Computed values

| formula | space group | case | theory | remark | result |
|---|---|---|---|---|---|
| Mg2CdZnTe4 | P-42m | - | PBEsol+U | - | elastic constant C13 34.17 GPa; elastic constant C33 52.72 GPa; elastic constant C44 18.95 GPa; Poisson's ratio (Hill average) 0.342; longitudinal speed of sound in a polycrystal 3.534 km/s; transverse speed of sound in a polycrystal 1.732 km/s |
| tetragonal Cu2HgSiSe4 | I-42m, #121 | - | DFT (r2SCAN) | doubtful: the gap is so narrow that the bands may be inverted | mean electron effective mass 0.05 electron masses |
| In3Ga4P6As | R3m | -3% biaxial strain in the (0001) plane | DFT-PBEsol | - | energy relative to the unstrained cell 21.11 meV/atom; mean in-plane stress, positive in tension -5.180 GPa |
| orthorhombic Ga2In5P7 | Imm2, #44 | - | PET-OMat-S (machine-learned potential) | - | volume 25 Å³ per atom |